First-principles data

CH3CH2I* dissociation to C2H5* + I* at the (0001) surface of ruthenium / RPBE//rev-vdW-DF2 (remark: not checked against measurements) / reaction energy (each species adsorbed separately): -1.32 eV
Si2* → 2 Si* on Mo(321) / RPBE//rev-vdW-DF2 (remark: not checked against measurements; an adsorbate's atoms are at most weakly bonded to each other) / reaction energy (each species adsorbed separately): -0.13 eV